Simulation summary

With MACE-MPA-0 (machine-learned potential), we obtain for TaHf2C2 (R-3m) an elastic constant C44 of 55.31 GPa, a Poisson's ratio (Hill average) of 0.289, a longitudinal speed of sound in a polycrystal of 4.933 km/s, a transverse speed of sound in a polycrystal of 2.687 km/s and an elastic Debye temperature of 368.7 K.
Calculations on C₆H₃Br₃ (C2/c) with HSE06+D3 yield a theoretical smallest direct gap of 4.505 eV and a hole mass (harmonic mean over directions) of 1.753 m_e.
Calculations on GaAlS₂Se (Cmc2₁) with r²SCAN+D3(BJ) (remark: doubtful) yield a mean electron effective mass of 0.42 m_e.
With HSE06 hybrid DFT, we obtain for uranium nitride chloride (P4/nmm) ([001] axis strained uniaxially by +2%) a largest spin moment on one atom of 1.573 μB.
With r2SCAN meta-GGA, we obtain for Hf₄Ta₃ (I4/mmm) (remark: without LO-TO splitting) a highest zone-center phonon frequency of 150 cm-1.
With HSE06 hybrid DFT, we obtain for V₇NbB₈ (C2) (under biaxial strain of +3% in the (001) plane, other dimensions fixed) a theoretical band gap of 0.00 eV.
Calculations on chalcopyrite cadmium tin diphosphide (-1% (100) biaxial strain) with r2SCAN meta-GGA yield a volume of 25.3 Å³/atom.
With MACE-MPA-0 (machine-learned potential), we obtain for quaternary Heusler CrFeCoGe (F-43m) a lowest optical phonon at the zone centre (negative if imaginary) of 172.3 cm⁻¹.